Calculated properties

r²SCAN+rVV10 predicts that a (321)-oriented surface of Cu(NH3)Cl [I2_13] has a surface energy of 0.2 J/m².
r²SCAN+rVV10 predicts that a (110)-oriented surface of In5Te6 [C2/m] has a surface energy of 0.4 J/m².
r²SCAN+rVV10 predicts that the (100) surface of ScB3O6 [C2] has a surface energy of 0.8 J/m².
DFT-r2SCAN predicts that the (0001) surface of Sr5V3O12Cl [P63/m] (remark: perhaps lowered by a distortion) has a surface energy of 0.7 J/m².